## hexagonal SiC [P63mc], 4H structure, tensile strain applied along [10-10], other strain components free to relax
r²SCAN results
remark: not checked against measurements
nominal tensile strain at the stress maximum: 17.5 %

## cubic AuAl2 [Fm-3m], cubic fluorite phase, [100] tensile loading, zero lateral and shear stresses
r²SCAN results
remark: not checked against measurements; in r2SCAN an instability sets in before the peak
nominal tensile strain at the stress maximum: 35 %